Computed values

| Crystal | Symmetry | System | measured | Functional | Heat of formation [eV/atom] |
|---|---|---|---|---|---|
| monoclinic MnNH3S | #11 | - | - | r2SCAN+rVV10 | -0.61 |
| orthorhombic Al4CoLa | #51 | - | - | DFT-PBE | -0.51 |
| monoclinic Ac2YO3I3 | #11 | ISPIN = 1 | - | r2SCAN+rVV10 | -3.06 |
| Cs2TlCrF6 | Fm-3m | - | - | r2SCAN+U | -2.90 |
| rhombohedral MnHg2TeO6 | #148 | - | - | DFT-HSE06 | -0.91 |
| orthorhombic AcSI | #62 | - | - | DFT-r2SCAN | -2.24 |
| orthorhombic Ni4Sc3Si4 | #71 | - | - | DFT-PBEsol | -0.92 |
| rhombohedral Au3Lu5K2O10 | #166 | - | - | r2SCAN+rVV10 | -2.69 |
| NaCo2MnO6 | P1 | - | - | r2SCAN+U | -1.49 |
| monoclinic BiRh2Sb | #11 | - | - | DFT-r2SCAN | -0.35 |
| orthorhombic Fe2F7 | #74 | - | - | r2SCAN+U | -2.32 |
| cubic SICl3 | #217 | - | - | r2SCAN+D4 | -0.14 |
| orthorhombic manganese chloride | #58 | - | MnCl2 (scacchite, R-3m): formation enthalpy = -481.3 kJ/mol (298.15 K) | DFT-HSE06 | -1.60 |
| cubic BaKP | #216 | - | - | DFT-r2SCAN | -0.88 |
| triclinic MoFeO3 | #2 | - | - | r2SCAN+U | -1.75 |
| monoclinic Pr2Li7C | #10 | - | - | r2SCAN+rVV10 | -0.03 |